First-principles data

| Crystal | Symmetry | Theory | Result |
|---|---|---|---|
| Rb2NiPdF6 | P4/mmm | r2SCAN+U | highest magnetic moment on any atom 1.75 μ_B; volume magnetization μ0M 0.00 T |
| Y2ScB4N | P6_3/mmc | r2SCAN, Reuss's bound at 300 K | r2SCAN Reuss-averaged bulk modulus at 300 K 168.4 GPa |